InGa2N2As [P3m1], neutral Ga vacancy (next to 4 N), 48-atom cell, from the pure elements
functional: DFT (PBEsol)
remark: doubtful
formation energy: 3.27 eV

tetragonal Zr2TiC3 (zirconium titanium carbide) [I4/mmm], neutral interstitial H (H_i), 30-atom supercell, elemental reference states
functional: r2SCAN meta-GGA
formation energy: 0.49 eV

YHfPt6 [P4/mmm], neutral Y vacancy, 32-atom cell, from the pure elements
functional: BEEF-vdW
remark: doubtful: it includes the strain energy of another functional's geometry
formation energy: 4.82 eV

orthorhombic ordered Sn0.6Si0.4 [Imma], neutral Sn-on-Si antisite (Sn_Si) (site 1 of 2), tin-rich, 30 atoms/cell
functional: HSE06 hybrid DFT
remark: doubtful: it includes the strain energy of another functional's geometry
formation energy: 0.08 eV

trigonal Sn4PtSe10 (tin platinum selenide) [P-3m1], neutral Pt-on-Sn antisite (Pt_Sn) (site 1 of 2), 45-atom supercell, elemental reference states
functional: mBEEF
remark: doubtful: it includes the strain energy of another functional's geometry
formation energy: -0.71 eV

Pt3Ni [P-6m2], neutral Ni vacancy, 36-atom cell, Pt-rich
functional: r2SCAN+rVV10
remark: doubtful: it includes the strain energy of another functional's geometry
formation energy: 1.02 eV

trigonal MnS2O6F2 [P-3], neutral O vacancy (V_O), 33-atom supercell, elemental reference states
functional: r2SCAN+rVV10
formation energy: 2.69 eV

monoclinic Ti2NbRu6Al3 intermetallic [C2/m], neutral Ru vacancy (V_Ru) (next to 4 Al, 2 Nb and 2 Ti), 24-atom supercell, elemental reference states
functional: HSE06 hybrid DFT
remark: doubtful: it includes the strain energy of another functional's geometry
formation energy: 2.99 eV

Nb5MoC3N3 [P3m1], neutral C-on-N antisite (site 1 of 3), 48-atom cell, from the pure elements
functional: DFT (PBEsol)
formation energy: 1.79 eV

Sn4SeTe3 [P2/c], neutral Te vacancy (site 3 of 3), 32-atom cell, from the pure elements
functional: vdW-DF-cx
remark: doubtful: it includes the strain energy of another functional's geometry
formation energy: 2.26 eV

tetragonal Zn3Ga2Ge3N8 [P-4], neutral Ga vacancy (V_Ga) (site 1 of 2), 32-atom supercell, elemental reference states
functional: r2SCAN meta-GGA
formation energy: 7.42 eV

Hf2ZrTiTe8 (hafnium zirconium titanium telluride), neutral Hf vacancy (V_Hf) in a sheet, 36-atom supercell, elemental reference states
functional: DFT-LDA
remark: doubtful: it includes the strain energy of another functional's geometry
formation energy: 4.53 eV